Calculated properties

| formula | symmetry | case | functional | remark | result |
|---|---|---|---|---|---|
| SiClF3* → SiF3* + Cl* on the Ni/Si-terminated NiSi(010) surface (lattice parameters b < a < c) | - | - | optB88-vdW//rev-vdW-DF2 | not checked against measurements | reaction energy with each species adsorbed separately -0.95 eV |
| clean β-Si3N4(0001) surface | - | C atom (bonded to 3 H and N; C-N 1.50 Å) of intact adsorbed Ta(NMe2)5, coverage 0.67 per nm² | PBEsol ΔSCF on r2SCAN+rVV10 geometries | not checked against measurements; the surface is metastable, as it has a lower form; at best metastable, as a reacted form is lower | ΔEB(C 1s) relative to C bonded to 3 H and N in the free Ta(NMe2)5 molecule -0.26 eV |
| reaction IrCp(CO)2* → IrCp(CO)* + CO* on Ir(211) precovered with 5.5 H per nm² | - | 1.82 nm² cell | rev-vdW-DF2 | this method missed its lab check on clean surfaces' barriers; an adsorbate's ring lies on the surface, and has nearly left its metal | forward barrier Ea,fwd, referenced to the adsorbed reactant 0.07 eV |
| A-La2O3 | - | (Al_La–Vac_O) defect complex, charge +1, spin 1/2, on the O site with 6 La at a mean 2.73 Å, about Cs symmetry, nucleus: La with 6 O at 2.34 to 2.70 Å, with the most spin | PBEsol on HSE06 geometries | the isotropic part lacks core polarization | A_iso(¹³⁹La) 245 MHz; lanthanum-139 axial hyperfine parameter b (with A∥ = a + 2b) 28.1 MHz |
| bilayer of a-ZrO2 on top of a-Al2O3 | - | O atom (bonded to 3 Zr at 2.01 to 2.17 Å; 2.4 Å from the defect's centre; 1.5 Å into the amorphous ZrO2 from the interface) at an O vacancy (charge -1; spin moment 1 μB; 0.1 Å into the amorphous Al2O3 from the interface) in a stack | HSE06 ΔSCF | atoms' shifts narrowly missed their lab check; one small model of the interface; the mean of any spin-split line | O 1s chemical shift relative to the same atom in the absence of the defect -0.06 eV |
| fluorinated hexagonal wurtzite (P6_3mc) ZnO(10-10) with 11.9 F/nm² | - | ligand transfer F* + TaCl5 → Cl* + TaFCl4, which hands Cl to a top Zn atom (originally bonded to 4 F and 1 O), 1.34 nm² cell | ωB97M-V//r2SCAN+rVV10 | not checked against measurements; the surface is metastable, as it has a lower form | adsorption energy before reaction (negative if bound) -1.80 eV; energy change of reaction, separated reactants to products after desorption -0.85 eV; reaction energy to the adsorbed products, referenced to the separated reactants, excluding desorption -2.12 eV; ΔE_des of the gaseous product 1.27 eV |
| the reaction AlHCl2* → AlCl2* + H* on Co(0001) | - | - | RPBE//rev-vdW-DF2 | this method puts whole depositions too far uphill; a bond is so stretched that an adsorbate may be little more than its pieces | reaction energy with each species adsorbed separately -0.91 eV |
| hydroxylated beta-Ga2O3 (010) surface with 5.8 terminal and 5.8 bridging OH groups per square nanometre | - | reaction O-InMe(dmp)* + H2O → O-In(OH)(dmp)* + CH4 (co-reactant's ligand exchange; following O-H* + InMe2(dmp) → O-InMe(dmp)* + CH4; the grafted In is bonded to two OH of the surface; dmp = 3-dimethylaminopropyl), 1.37 nm² cell | r2SCAN+rVV10 | - | TS distance between the In and O atoms that become bonded 2.41 Å; TS distance between the H and O atoms that become bonded 4.75 Å; TS distance between the H and C atoms that become bonded 1.44 Å; TS bond length of the shorter of the two O–H bonds that are cleaved 0.96 Å; R(O-H) in the transition-state geometry, longer of the two bonds broken 1.22 Å; TS bond length of the In–C bond that is cleaved 2.51 Å |
| near-interfacial O_i defect in an a-Al2O3/a-InGaZnO4 stack | - | 4.4 Å into the amorphous InGaZnO4 from interface 1, bonded to 2 O at charge +2, bonded to 2 Ga + 1 Zn at charge -2 | hybrid DFT (HSE06) | one site in one model; a metastable level; the glass itself may hold the carrier; the defect moves or rebonds away from this site; not converged with the cell's size; this method missed its lab check | ε(0/-1) − E_VBM, a-InGaZnO4 1.93 eV; thermodynamic transition level (0/-1), energy below the conduction band minimum of amorphous InGaZnO4 0.69 eV; ε(0/-1) − E_VBM, a-Al2O3 1.52 eV; thermodynamic transition level (0/-1), energy below the conduction band minimum of amorphous Al2O3 3.92 eV |
| Ge(100)-(2×1) surface made up of H–Ge–Ge–SH dimers with all SH groups on one side of the row | - | band of the S-H stretch of weakly hydrogen-bonded SH bonded to Ge (mixed with the S-H stretch of SH bonded to Ge; one mode per cell) at the reacting site before the step S-H* + Hf(NMe2)4 → S-Hf(NMe2)3* + HNMe2, 1.3 nm² cell | DFT (PBEsol) | - | mean length of the bonds involved in the stretch 1.363 Å |
| reaction Ru(CH3)Cp(CO)2* → Ru(cyclo[CCHCHCHCH])(CH3)(CO)2* + H* on Ru(0001) precovered with 6.3 CH3 per nm² | - | 1.59 nm² cell | RPBE//rev-vdW-DF2 | the layer rearranges into a higher form than its reference, and a lower one may exist; the search may have missed a lower arrangement of the layer; the reactant is unbound in this method, so this means little | forward barrier Ea,fwd, referenced to the adsorbed reactant 0.72 eV |
| amorphous In-Zn oxide (In:Zn = 1:5) | - | O atom (neighbours Zn at 1.99 Å (which has 4 O), Zn at 2.00 Å (4 O), In at 2.09 Å (4 O), In at 2.23 Å (5 O); 2.73 Å from the defect) at interstitial H (charge -1; as H on metal; nearest metals In at 1.8 Å, Zn at 2.7 Å, In at 2.8 Å, Zn at 2.9 Å and Zn at 2.9 Å) | DFT (r2SCAN) | not checked against measurements; a learned potential made the glass; usually not the lowest form at this charge; includes a lasting rearrangement of the glass; without the cell's charged background, about 0.2 eV higher per unit of positive charge; with the core hole its sign may differ | initial-state oxygen 1s core-electron binding energy minus its mean value in the film without defects 0.37 eV; initial-state O 1s core-level shift (CLS) from the same atom's binding energy in the pristine structure -0.29 eV |
| hydroxylated α-quartz SiO2(0001) (9.7 geminal silanols/nm²) | - | ordered monolayer of the silanetriol C7H10O3Si (O-H* + R-Si(OH)3 → O-Si(OH)2R* + H2O, R = benzyl), 3.25 molecules per nm², 2 per cell | rev-vdW-DF2 | the silanes aren't cross-linked | average number of bonds anchoring the adsorbate to the surface 1 per molecule; average length of the bonds between the molecule's silicon and surface oxygen 1.66 Å |
| an O vacancy with added H near the interface of amorphous Hf0.5Zr0.5O2 on amorphous SiO2 | - | 1.2 Å into the amorphous Hf0.5Zr0.5O2 from interface 1 | hybrid DFT (HSE06) | one site in one model; a nearby site is lower; a lower state of another sort isn't counted; a lower structure may be missing; the passivant doesn't stay bonded at the defect; not checked against measurements | binding energy of H relative to a free H atom (positive if bound), charge state +2 before and after binding 1.19 eV |
| dissociation of adsorbed HCN into adsorbed CH and N on Al/Co-terminated CoAl(110) with 14.3 preadsorbed Al atoms per nm² | - | 0.91 nm² cell | rev-vdW-DF2 | not checked against measurements; the surface itself rearranges | reaction energy with each species adsorbed separately -1.63 eV |
| glassy SiO_x at x = 1.5 (Si44O66 structural model) | - | one Ar atom, at one cell's bottleneck, in a ring of 7 Si and 5 O atoms, centred 2.28 Å from the nearest atom of the undisturbed glass, closest contact Ar to O 2.66 Å | PBE0-D3(BJ) on r2SCAN+rVV10 geometries | not checked against measurements; the glass is a bond-switching model; the top is approximate, as no saddle converged | gas permeation barrier, taken as the maximum insertion energy along the easiest path through the glass with respect to the free gas 1.40 eV; migration energy Em (deepest site to the peak of the lowest-barrier path across the glass) 1.58 eV |
| V_O–N pair near the orthorhombic Hf0.5Zr0.5O2(100)/amorphous Al2O3 heterointerface | - | 0.0 Å into the amorphous Al2O3 from interface 1 | hybrid DFT (HSE06) | one site in one model; this method missed its lab check | A_iso(14N) of the atom with the highest spin population, q = +4 41.2 MHz |
| 3C-SiC | - | Ni_i center, charge +1, 1 unpaired electron, no free-carrier scattering, 1e20 defects/cm³ | HSE06 (partly with r2SCAN force constants) + T-matrix and Boltzmann transport | the same calculation in r2SCAN missed its lab check on dopants that give free carriers; the defect's scattering is probably a little low; leaves out scattering by the defect's spin or reorientation; may not be converged in the phonon mesh | LTC at room temperature with the defect modelled as massless and altering only the interatomic force constants 260 W m⁻¹ K⁻¹ |
| zinc-blende InP | - | P_In center, charge 0, C3v symmetry, local vibrational mode: the 3rd highest of 6, mostly of atoms other than the defect's P, in a phonon gap | PBEsol at r2SCAN's lattice | its lab check passed, but had no case like this | harmonic wavenumber for a supercell of 64 lattice sites with single-k-point sampling 269 cm^-1 |
| O vacancy plus 2 H near the a-HfO2/a-SiO2 heterointerface, model 2 | - | 1.0 Å into the amorphous HfO2 from interface 1 | hybrid DFT (HSE06) | one site in one model; a lower structure may be missing; the passivant doesn't stay bonded at the defect; a nearby site is lower; a lower state of another sort isn't counted; not checked against measurements | interstitial-H binding energy (positive if bound) relative to 2 separate H_i 5.0 Å into amorphous HfO2, Fermi energy at the a-HfO2 VBM -0.77 eV; energy gained by binding 2 separate interstitial H atoms from 5.0 Å into a-HfO2 (positive if bound), EF at the middle of the a-HfO2 band gap -0.77 eV |
| Mn substituting for Ru at the Σ5 (210)[001] symmetric tilt grain boundary in RuAl with the CsCl structure | - | one solute atom per 1.19 nm² | DFT (r2SCAN) | not checked against measurements; the host has moments that may be an artifact | Rice-Wang change in cleavage work per impurity atom (negative when embrittling), impurity at its minimum-energy site on either cleaved surface -0.40 eV; ΔW_sep (solute at its lowest-energy fracture-surface site) -0.05 J/m^2; surface binding energy of the solute with respect to a substitutional site in bulk RuAl, most stable site on either fracture surface, negative for binding -1.02 eV |
| gas-phase ion-pair formation e⁻ + MnCp(C2H4)(CO)2 → MnCp(CO)2⁻ + C2H4⁺ + e⁻ | - | - | ωB97M-V//ωB97X-D3(BJ) | not checked against measurements; the double hybrid and the other functionals disagree | reaction threshold energy from thermochemistry at 0 K 10.16 eV |
| reaction Cu(P(CH3)3)(Cp)* → Cu(P(CH3)3)* + (Cp)* on Cu(111) | - | - | r2SCAN+rVV10//rev-vdW-DF2 | the same calculation in rev-vdW-DF2 missed its lab check; no saddle, as the path falls straight to the products; the top lies below the separated reactants or products | peak energy of the proposed reaction pathway with respect to the adsorbed reactant -0.02 eV; top of the proposed energy profile, with the gas-phase reactant as the zero of energy -2.19 eV |
| cubic diamond (C) | - | Ru_C center, charge -1, spin 1/2, about C3v symmetry, nucleus: C with 4 C at 1.49 to 1.55 Å, 2.7 Å from the atom with the most spin, mean of 3 alike | PBEsol on HSE06 geometries | - | isotropic ¹³C hyperfine coupling constant 10.8 MHz; anisotropic ¹³C HFC A_aniso (A∥ = A_iso + 2A_aniso) 1.11 MHz; Voronoi spin population of the atom 0.017 electrons |
| alpha-Al2O3 | - | (Y_Al–Zn_Al) defect complex, charge +2, spin 3/2, about C1 symmetry, nucleus: O with 2 Al at 1.89 to 1.90 Å, 1 Zn at 2.05 Å and 1 Y at 2.12 Å, 2.61 Å from the atom with the most spin | r2SCAN on HSE06 geometries | the ground state is unsure | Voronoi spin population of the atom 0.234 electrons |
| AlOs | Pm-3m, cubic | Sn diffusion by exchange with a vacancy, on Os's site, paired with a vacancy of Os | optB86b-vdW on r2SCAN geometries | the same calculation in r2SCAN missed its lab check; an upper bound | Q at fixed vacancy concentration 2.76 eV |
| fluorinated monoclinic HfO2(-111), with 18.3 F per nm² | - | C atom (bonded to 2 H and C, and to Hf of the surface) of intact adsorbed AlEt3, coverage 0.76 per nm² | HSE06 ΔSCF on r2SCAN+rVV10 geometries | its lab check passed, but had no case like this; the surface is metastable, as it has a lower form; partly dissociated, with a bond stretched by over 18%; a bond of the surface opens | C 1s core ionization energy (relative to the vacuum level of the surface with no adsorbate, calibrated using one experimental peak) 290.37 eV |
| subsurface S interstitial at the Si-terminated NiSi2(111) surface | - | 2.0 S atoms/nm², most stable site up to 2.58 Å deep | rev-vdW-DF2 | this method missed its lab check on pure metals; a host atom moved far off its site; metastable, as a structure with a displaced host atom lies lower | absorption energy (μ_S = E(H2S) − E(H2), gas-phase references, exothermic negative) 2.71 eV; relative energy (on-surface sulfur taken as zero) 3.75 eV |
| V_O + H near the interface of a-HfO2 on a-Al2O3 | - | 0.1 Å into the amorphous Al2O3 from interface 1 | HISS | one site in one model; a nearby site is lower; a lower state of another sort isn't counted; not checked against measurements | binding energy of H relative to a free H atom (positive if bound), charge state +1 before and after binding 3.78 eV |
| amorphous In-Ga oxide (In:Ga = 2:1) | - | O atom (bonded to 2 In and 1 Ga; 3.97 Å from the defect) at an O vacancy (charge +2; the missing O was bonded to 4 In; nearest metals In at 2.2 Å, In at 2.3 Å, In at 2.3 Å, In at 2.5 Å and In at 3.6 Å) | DFT (r2SCAN) | not checked against measurements; a learned potential made the glass; without the cell's charged background, about 0.2 eV higher per unit of positive charge; with the core hole its sign may differ | initial-state oxygen 1s core-electron binding energy minus its mean value in the film without defects 0.14 eV; initial-state O 1s core-level shift (CLS) from the same atom's binding energy in the pristine structure -0.13 eV |
| Ta(110) with 0.8×10¹⁴ cm⁻² Br adsorbed on the terrace | - | etch step *Ta + *Br → TaBr(g) (the Ta is an adatom, and takes Br from the terrace), 1.23 nm² cell | transition-state theory on rev-vdW-DF2//r2SCAN+rVV10 | not checked against measurements; a higher saddle may lie on the way; its electronic state is in doubt; the products lie above the transition state | log10 of the barrier-crossing rate constant in s⁻¹ at 25 °C 6.0; log10 of the barrier-crossing rate constant in s⁻¹ at 250 °C 8.8; log10 of the barrier-crossing rate constant in s⁻¹ at 600 °C 10.3 |
| Ti–O bond cleavage in the titanium silicate cluster model Ti(OH)3–OSi(OH)3 by HF with H3O⁺ in aqueous solution | - | 3 further explicit waters, etchant at 1 mol/L, its parts already together, a path on which the metal first binds the new group | ωB97M-V/C-PCM//B3LYP-D4 | this method missed its lab check; the metal has fewer neighbors than in many solids, so may react far more easily than its film; the metal may hold too few waters; ωB97M-V's barriers on metals are below measured ones; forms with a further bridge, which can be much lower, were left out | Gibbs free energy barrier at 25 °C (largest rise from the reactants or any preceding minimum) 48.3 kJ mol⁻¹; log10 of the Eyring rate constant per bond (s⁻¹) at 25 °C and 1 M preassociated etchant 4.3 |